Relaxed structures from a DFT study of the etch step (*Ge)(*GeH)(*Si)Si(OH) + H2O(g) + H2O(g) → (*Ge)(*Si)Si(OH)2 + *GeH2 + H2O(g) (H2O breaking the Si-Ge dimer bond, with a second H2O as the proton's relay) on Si0.5Ge0.5(100), with OH on each dimer's Si and H on its Ge, on alternate sides of the row

They can include metastable forms, forms that only their symmetry keeps from distorting, and reference structures, such as a clean host or a free molecule. Many lattices were held, and may come from another functional. Learned potentials proposed many of the starting structures, and made any amorphous part.

A slab (28 Ge, 28 H, 6 O and 28 Si atoms), relaxed in r2SCAN+rVV10 with the first 32 atoms held:
90
Lattice="11.0667 0 0 0 11.0667 0 0 0 27.5" pbc="T T F"
H 3.598 0.842 6.015
H 9.121 0.841 6.005
H 4.704 1.916 6.021
H 10.257 1.954 6.036
H 0.807 3.582 6.037
H 6.372 3.599 6.017
H 1.93 4.685 6.029
H 7.483 4.721 6.046
H 9.133 6.326 6.044
H 3.584 6.371 6
H 4.724 7.489 6.036
H 10.237 7.505 6.044
H 0.831 9.102 6.049
H 6.342 9.119 6.042
H 1.928 10.234 6.017
H 7.467 10.225 6.018
Ge 2.767 0 6.959
Ge 8.3 0 6.959
Si 0 2.767 6.959
Ge 5.533 2.767 6.959
Ge 2.767 5.533 6.959
Si 8.3 5.533 6.959
Si 0 8.3 6.959
Si 5.533 8.3 6.959
Si 1.383 1.383 8.343
Ge 6.917 1.383 8.343
Si 4.15 4.15 8.343
Ge 9.683 4.15 8.343
Si 1.383 6.917 8.343
Si 6.917 6.917 8.343
Ge 4.15 9.683 8.343
Ge 9.683 9.683 8.343
Si 2.722 2.809 9.675
Si 0.053 5.515 9.705
Ge 5.533 5.533 9.723
Ge 2.755 8.278 9.747
Si 8.253 8.303 9.689
Si 5.543 11.052 9.719
Ge 0.005 0.04 9.765
Ge 8.336 2.739 9.791
Ge 4.111 1.389 11.001
Ge 9.663 6.902 10.991
Si 1.37 4.133 11.135
Si 6.936 4.165 11.064
Si 1.402 9.698 11.075
Si 9.727 1.399 11.229
Ge 4.159 6.915 11.228
Ge 6.896 9.667 11.17
Ge 5.53 2.792 12.381
Si 8.272 5.548 12.363
Ge 11.049 8.322 12.384
Si 2.764 11.058 12.385
Si 0.049 2.767 12.575
Ge 2.731 5.487 12.632
Si 5.532 8.299 12.648
Ge 8.344 11.057 12.62
Si 1.449 1.3 13.844
Ge 9.633 4.224 13.843
Si 6.978 6.84 13.85
Ge 6.848 1.435 13.92
Si 9.771 9.625 13.918
Si 4.075 9.752 13.858
Ge 4.244 4.106 13.988
Ge 1.284 6.974 13.958
Si 5.029 0.428 15.098
Ge 3.293 2.168 15.138
Si 10.488 6.043 15.136
Ge 8.779 7.804 15.119
Ge 2.206 8.913 15.13
Si 0.451 10.646 15.122
Ge 7.781 3.319 15.162
Si 6.093 5.096 15.181
H 2.936 2.479 16.621
H 8.201 2.957 16.601
H 8.364 8.153 16.568
H 2.557 8.572 16.61
O 5.447 10.923 16.62
O 5.809 5.514 16.737
O 10.777 5.459 16.681
O 0.058 11.058 16.658
H 11.039 0.951 16.847
H 5.695 6.475 16.91
H 1.142 2.819 17.028
H 10.87 3.561 16.99
H 4.296 8.219 17.026
H 5.581 9.037 16.95
O 0.188 2.671 17.061
O 5.258 8.126 17.054
H 5.916 0.471 17.193
H 10.87 6.105 17.389

A slab (28 Ge, 24 H, 4 O and 28 Si atoms), relaxed in r2SCAN+rVV10 with the first 32 atoms held:
84
Lattice="11.0667 0 0 0 11.0667 0 0 0 27.5" pbc="T T F"
H 3.598 0.842 6.015
H 9.121 0.841 6.005
H 4.704 1.916 6.021
H 10.257 1.954 6.036
H 0.807 3.582 6.037
H 6.372 3.599 6.017
H 1.93 4.685 6.029
H 7.483 4.721 6.046
H 9.133 6.326 6.044
H 3.584 6.371 6
H 4.724 7.489 6.036
H 10.237 7.505 6.044
H 0.831 9.102 6.049
H 6.342 9.119 6.042
H 1.928 10.234 6.017
H 7.467 10.225 6.018
Ge 2.767 0 6.959
Ge 8.3 0 6.959
Si 0 2.767 6.959
Ge 5.533 2.767 6.959
Ge 2.767 5.533 6.959
Si 8.3 5.533 6.959
Si 0 8.3 6.959
Si 5.533 8.3 6.959
Si 1.383 1.383 8.343
Ge 6.917 1.383 8.343
Si 4.15 4.15 8.343
Ge 9.683 4.15 8.343
Si 1.383 6.917 8.343
Si 6.917 6.917 8.343
Ge 4.15 9.683 8.343
Ge 9.683 9.683 8.343
Si 2.72 2.811 9.673
Si 0.051 5.516 9.705
Ge 5.537 5.53 9.724
Ge 2.756 8.276 9.746
Si 8.254 8.303 9.689
Si 5.546 11.051 9.718
Ge 0.002 0.042 9.765
Ge 8.334 2.738 9.791
Ge 4.113 1.391 10.992
Ge 9.664 6.904 10.994
Si 1.364 4.129 11.134
Si 6.935 4.159 11.071
Si 1.399 9.698 11.068
Si 9.72 1.396 11.232
Ge 4.163 6.912 11.225
Ge 6.904 9.67 11.171
Ge 5.526 2.782 12.387
Si 8.282 5.538 12.368
Ge 11.05 8.327 12.385
Si 2.77 11.052 12.368
Si 0.039 2.762 12.577
Ge 2.726 5.488 12.62
Si 5.538 8.303 12.64
Ge 8.339 11.064 12.639
Si 1.453 1.288 13.821
Si 6.987 6.843 13.841
Si 4.085 9.761 13.842
Ge 6.829 1.433 13.945
Ge 9.636 4.225 13.864
Ge 1.289 6.977 13.943
Si 9.766 9.617 13.93
Ge 4.217 4.091 13.98
Si 5.005 0.425 15.126
Si 6.067 5.097 15.143
Ge 8.797 7.78 15.129
Ge 2.255 8.886 15.13
Si 0.484 10.611 15.088
Ge 3.261 2.164 15.151
Ge 7.769 3.326 15.171
Si 10.527 6.029 15.156
H 2.819 2.484 16.603
H 8.173 2.981 16.616
H 8.359 8.142 16.569
H 2.661 8.538 16.584
O 5.374 10.918 16.641
O 0.009 11.055 16.616
O 5.722 5.528 16.708
O 10.864 5.48 16.684
H 5.702 6.469 16.906
H 0.588 0.603 17.079
H 5.897 0.43 17.204
H 0.15 6.12 17.309
